Simulation summary

| Compound | Space group | Functional | States at the Fermi level [per eV per atom] |
|---|---|---|---|
| Cu4Si | Imma | r2SCAN | 0.27 |